Calculated properties

## gas-phase dissociative ionization e⁻ + AsMe2(NEt2) → AsMe2 + NEt2⁺ (rearranged) + 2 e⁻
PBE0-D3(BJ)//ωB97X-D3(BJ) results
remark: not checked against measurements
thermochemical reaction threshold ΔE(0 K): 7.41 eV

## gas-phase dissociative ionization e⁻ + PdF(hfac) → Pd(hfac)⁺ + F + 2 e⁻, hfac: hexafluoroacetylacetonato
ωB97M-V//ωB97X-D3(BJ) results
remark: not checked against measurements
thermochemical reaction threshold ΔE(0 K): 11.99 eV

## the gas-phase ion-pair formation e⁻ + Co(NH2)(cod) → Co(cod)⁺ + NH2⁻ + e⁻, cod: 1,5-cyclooctadiene
r2SCAN-D4//ωB97X-D3(BJ) results
remark: not checked against measurements
thermochemical reaction threshold ΔE(0 K): 8.16 eV

## gas-phase dissociative ionization e⁻ + ZrPh(OMe)3 → Zr(OMe)3 + Ph⁺ + 2 e⁻
r2SCAN-D4//ωB97X-D3(BJ) results
remark: not checked against measurements
thermochemical reaction threshold ΔE(0 K): 11.48 eV

## gas-phase dissociative electron attachment e⁻ + CoCp(PMe3) → Co(PMe3)⁻ (as loosely held pieces) + Cp
B2GP-PLYP-D3(BJ)//ωB97X-D3(BJ) results
remark: not checked against measurements
thermochemical reaction threshold ΔE(0 K): 4.01 eV

## gas-phase dissociative electron attachment e⁻ + AgCl(PMe3) → Ag(PMe3)⁻ (as loosely held pieces) + Cl
CCSD(T)//ωB97X-D3(BJ) results
remark: not checked against measurements
thermochemical reaction threshold ΔE(0 K): 3.48 eV

## the gas-phase dissociative ionization e⁻ + Mg(NHMe)(NEtMe) → Mg(NHMe) + NEtMe⁺ (rearranged) + 2 e⁻
r2SCAN-D4//ωB97X-D3(BJ) results
remark: not checked against measurements
thermochemical reaction threshold ΔE(0 K): 8.03 eV

## gas-phase dissociative electron attachment e⁻ + W(O)Et4 → W(O)Et3⁻ + C2H5
r2SCAN-D4//ωB97X-D3(BJ) results
remark: not checked against measurements
thermochemical reaction threshold ΔE(0 K): 0.95 eV

## gas-phase ion-pair formation e⁻ + AsCl2(NHtBu) → AsCl2⁻ + NHtBu⁺ (rearranged) + e⁻
CCSD(T)//ωB97X-D3(BJ) results
remark: not checked against measurements; a ground state's spin is unsure
thermochemical reaction threshold ΔE(0 K): 6.12 eV

## gas-phase dissociative ionization e⁻ + FeCpEt(CO)2 → FeCpEt(CO) + CO⁺ + 2 e⁻
r2SCAN-D4//ωB97X-D3(BJ) results
remark: not checked against measurements; a ground state's spin is unsure
thermochemical reaction threshold ΔE(0 K): 15.48 eV

## gas-phase dissociative electron attachment e⁻ + Cu(dmae)2 → Cu(dmae)⁻ + dmae, dmae: 2-dimethylaminoethoxo
B2GP-PLYP-D3(BJ)//ωB97X-D3(BJ) results
remark: not checked against measurements
thermochemical reaction threshold ΔE(0 K): 2.93 eV

## gas-phase dissociative ionization e⁻ + SiBr(NMe2)2 → SiBr(NMe2) + NMe2⁺ (rearranged) + 2 e⁻
CCSD(T)//ωB97X-D3(BJ) results
remark: not checked against measurements
thermochemical reaction threshold ΔE(0 K): 7.71 eV

## the gas-phase ion-pair formation e⁻ + AsMe2(tBu) → AsMe2⁻ + tBu⁺ + e⁻
B2GP-PLYP-D3(BJ)//ωB97X-D3(BJ) results
remark: not checked against measurements
thermochemical reaction threshold ΔE(0 K): 8.54 eV

## gas-phase ion-pair formation e⁻ + MnCp(CO)(PF3) → MnCp(CO)⁺ + PF3⁻ + e⁻
B2GP-PLYP-D3(BJ)//ωB97X-D3(BJ) results
remark: not checked against measurements; a ground state's spin is unsure; spin-contaminated
thermochemical reaction threshold ΔE(0 K): 7.74 eV

## gas-phase dissociative ionization e⁻ + Te(NH2)(OtBu) → Te(NH2) + OtBu⁺ (rearranged) + 2 e⁻
ωB97M-V//ωB97X-D3(BJ) results
remark: not checked against measurements
thermochemical reaction threshold ΔE(0 K): 8.17 eV

## the gas-phase dissociative ionization e⁻ + SiH(NiPr2) → Si(NiPr2) + H⁺ + 2 e⁻
CCSD(T)//ωB97X-D3(BJ) results
remark: not checked against measurements
thermochemical reaction threshold ΔE(0 K): 16.83 eV

## formation of Cl⁻ and neutral MoCl4(py) by DEA to MoCl5(py) in the gas phase, py: pyridine
PBE0-D3(BJ)//ωB97X-D3(BJ) results
remark: not checked against measurements
thermochemical reaction threshold ΔE(0 K): -1.67 eV

## gas-phase dissociative ionization e⁻ + Ru(NMe2)2 → Ru(NMe2) + NMe2⁺ (rearranged) + 2 e⁻
ωB97M-V//ωB97X-D3(BJ) results
remark: not checked against measurements
thermochemical reaction threshold ΔE(0 K): 8.54 eV

## the gas-phase dissociative ionization e⁻ + Ge(allyl)2 → Ge(allyl)⁺ + allyl + 2 e⁻
CCSD(T)//ωB97X-D3(BJ) results
remark: not checked against measurements
thermochemical reaction threshold ΔE(0 K): 8.78 eV

## gas-phase dissociative electron attachment e⁻ + SbCl2(OtBu) → SbCl2⁻ + OtBu
B2GP-PLYP-D3(BJ)//ωB97X-D3(BJ) results
remark: not checked against measurements; a ground state's spin is unsure
thermochemical reaction threshold ΔE(0 K): 1.39 eV

## gas-phase dissociative electron attachment e⁻ + BMe2(tBu) → BMe2⁻ + tBu
PBE0-D3(BJ)//ωB97X-D3(BJ) results
remark: not checked against measurements
thermochemical reaction threshold ΔE(0 K): 3.85 eV

## HfCl3(CO)⁺ formation from gas-phase HfCl4(CO) (e⁻ + HfCl4(CO) → HfCl3(CO)⁺ + Cl + 2e⁻)
CCSD(T)//ωB97X-D3(BJ) results
remark: not checked against measurements
thermochemical reaction threshold ΔE(0 K): 11.81 eV

## gas-phase negative ion formation via e⁻ + HfCl3(OAc) → HfCl2(OAc) + Cl⁻
CCSD(T)//ωB97X-D3(BJ) results
remark: not checked against measurements
thermochemical reaction threshold ΔE(0 K): 1.69 eV

## gas-phase dissociative electron attachment e⁻ + CoCp(CO)(OH2) → CoCp(OH2)⁻ (rearranged) + CO
B2GP-PLYP-D3(BJ)//ωB97X-D3(BJ) results
remark: not checked against measurements; a ground state's spin is unsure; spin-contaminated
thermochemical reaction threshold ΔE(0 K): 0.13 eV